Q: What does DFT (r2SCAN) give for WTi2VC4 in No. 25?
A: The volume per atom is 10 A^3/atom.

Q: What does PET-OMat-S (machine-learned potential) give for WPt3 in No. 194?
A: The volume per atom is 16 A^3/atom.

Task: estimate the DFT (LDA) result for Ba4N2HBr in No. 166.
Answer: volume per atom 25 A^3/atom

Task: estimate the DFT-PBEsol result for La2NiZnC in P4/mmm.
Answer: volume per atom 20 A^3/atom

Q: What does DFT (r2SCAN) give for ZrAu in P4/nmm?
A: The volume per atom is 20 A^3/atom.

Q: What does rVV10 give for NbWSSe3 in No. 156 (-0.8% biaxial strain in the (0001) plane)?
A: The volume per atom is 21 A^3/atom.

Q: What does BLYP give for NbS2 in P42/mnm (at 2.5 GPa)?
A: The volume per atom is 21 A^3/atom.

Q: What does PET-OMat-S (machine-learned potential) give for Rh2Cu3 in No. 139 (at 16 GPa)?
A: The volume per atom is 12 A^3/atom.

Task: estimate the DFT-PBEsol result for KRbAl2Se4 in Pm.
Answer: volume per atom 34 A^3/atom

Task: estimate the DFT-PBEsol result for Tl3In2Cl2Br3 in No. 8 (-2.4% biaxial strain in the (001) plane).
Answer: volume per atom 33 A^3/atom

Task: estimate the DFT-PBEsol result for TiNiAgAl in F-43m (at 8 GPa).
Answer: volume per atom 14 A^3/atom

Task: estimate the DFT-PBEsol result for CrNi5 in No. 123.
Answer: volume per atom 10 A^3/atom

Task: estimate the hybrid DFT (HSE06) result for LaMn2Ge2N in Cmmm (-2% biaxial strain in the (001) plane).
Answer: volume per atom 16 A^3/atom

Task: estimate the EAM (force field) result for ZrNi5 in No. 65.
Answer: volume per atom 12 A^3/atom

Task: estimate the DFT-PBEsol result for Cu3WAs2 in No. 115.
Answer: volume per atom 14 A^3/atom

Q: What does MS0 give for Sn7C in No. 215?
A: The volume per atom is 29 A^3/atom.